Calculated properties

optB88-vdW//r2SCAN+rVV10 predicts that the reaction Hf(NMe2)4 → HfC8H24N4(H)* (in which the surface's O-H bond parts, with what it took from the surface in brackets; Hf(NMe2)4 = tetrakis(dimethylamido)hafnium) at a full inhibitor layer of butyltrihydroxysilane (bound by Si(nBu)(OH)3 + OH* → SiC4H11O3* + H2O; 4.2 per nm²) on non-crystalline HfO2 with 6.7 surface OH groups per square nanometer (1.19 nm² surface unit cell) (remark: not checked against measurements; one patch of a glass that a learned potential made; the reference layer relaxed to a lower form) has a reaction energy before product desorption, relative to the separated reactants of -1.28 eV.

rev-vdW-DF2//r2SCAN+rVV10 predicts that the reaction C7H5O2* → C7H5O* + O* at a full inhibitor layer of benzoic acid (bound by PhCOOH → C7H5O2* + ½ H2; 5.6 per nm²) on bare TiN(100) surface (1.78 nm² surface unit cell) (remark: r2SCAN+rVV10 missed its lab check on layers' densities and losses; the products may lie far above their lowest places) has a ΔE_rxn to the adsorbed products of 2.45 eV.

HSE06-D3(BJ)//r2SCAN+rVV10 predicts that the reaction O-H* + Hf(NEtMe)4 → O-Hf(NEtMe)3* + HNEtMe (Hf(NEtMe)4 = tetrakis(ethylmethylamido)hafnium) on α-cristobalite SiO2(101) with 4.9 single silanols per nm² (1.63 nm² cell) (remark: not checked against measurements) has a reaction energy before product desorption, relative to the separated reactants of -2.57 eV, a reaction energy to the fully separated products, referenced to the separated reactants of -1.87 eV and a desorption energy E_des of the gas-phase product of 0.70 eV.

r2SCAN+rVV10 predicts that the reaction Cl* + MoO2Cl2 → MoO2Cl3* (bound by one of its O in the place of that Cl) on Cl-covered Cu(100) (θ = 0.5 ML, fourfold hollow, c(2×2)) (1.01 nm² surface unit cell) (remark: not checked against measurements; the product is barely a minimum) has a reaction energy before product desorption, relative to the separated reactants of 0.37 eV.

ωB97M-V//r2SCAN+rVV10 gives the reaction N-H* + HfCp(NMe2)3 → N-Hf(C5H5)(NMe2)2* + HNMe2 (HfCp(NMe2)3 = (cyclopentadienyl)tris(dimethylamido)hafnium) on Si(100)-(2×1):NH2,H (one pair per dimer, NH2 confined to one side of the dimer row) (1.18 nm² surface unit cell) (remark: not checked against measurements) a reaction energy before product desorption, relative to the separated reactants of -1.03 eV, a reaction energy to the fully separated products, referenced to the separated reactants of -0.77 eV and a desorption energy E_des of the gas-phase product of 0.26 eV.

rev-vdW-DF2//r2SCAN+rVV10 gives the reaction [C4H9S]* + WCl5 → Cl* + [C4H9S]WCl4 at a full inhibitor layer of butanethiol (bound by BuSH → C4H9S* + ½ H2; 6.1 per nm²) on clean tungsten (110) surface (1.48 nm² surface unit cell) (remark: not checked against measurements) a reaction energy before product desorption, relative to the separated reactants of 1.16 eV.

rev-vdW-DF2//r2SCAN+rVV10 predicts that the reaction Hf(NMe2)4 → C8H23HfN4* + H* (by C-H scission; Hf(NMe2)4 = tetrakis(dimethylamido)hafnium) at a full inhibitor layer of 1,3-diisopropylimidazol-2-ylidene (bound by IiPr → C9H15N2* + ½ H2; 1.9 per nm²) on clean ruthenium (0001) surface (1.57 nm² surface unit cell) (remark: not checked against measurements; a product has no bond to the surface, and might desorb) has a reaction energy before product desorption, relative to the separated reactants of 0.14 eV.

r2SCAN+rVV10 gives the reaction MoOF3* + H2 → MoHOF2* + HF on wurtzite CoO(0001) with 5.7 bridging OH per nm² (a model of cobalt's native oxide), carrying the product of MoOF4 → MoOF3* + F* (1.40 nm² cell) (remark: not checked against measurements; the precursor's own reaction is doubtful) a reaction energy before product desorption, relative to the separated reactants of 0.94 eV, a reaction energy to the fully separated products, referenced to the separated reactants of 1.57 eV, a reaction energy from the separated reactants to the separated products, with the surface annealed of 1.28 eV and a desorption energy E_des of the gas-phase product of 0.63 eV.